Simulation summary

| Crystal | Space group | Method | Volume [Å3/atom] |
|---|---|---|---|
| AcRu2Si2 | #139 | DFT (r2SCAN) | 19.0 |
| SrN2 | I4/mmm | r2SCAN+rVV10 | 15.2 |
| barium tetratitanate | #59 | DFT (r2SCAN) | 12.4 |
| PbGe24Si11O72 | #1 | DFT (r2SCAN) | 15.1 |